Calculated properties

[HfBr(OH)₃(H₂O)₂] in water, octahedral coordination, spin singlet / B3LYP-D4/C-PCM with 12 explicit outer waters (remark: a species may have a lower form) / average bond distance r(Hf–Br): 2.873 angstrom / mean bond length ⟨Hf–OH⟩: 2.011 angstrom / average Hf–OH₂ bond length: 2.245 angstrom / number of H-bonds donated to outer-shell waters: 7 / nHB accepted from outer-shell waters: 5